Calculated properties

Q: What does r²SCAN+U+rVV10 give for Cl6CoCsLa in #5?
A: The occupied Co 3d band center relative to the valence band maximum is -2.57 eV, the number of electrons in occupied 3p states per Cl atom is 5.6 and the occupied Cl 3p band center relative to the valence band maximum is -1.32 eV.

Q: What does DFT-r2SCAN give for CdLu2S4 in #227?
A: The occupied S 3p band center relative to the valence band maximum is -1.93 eV.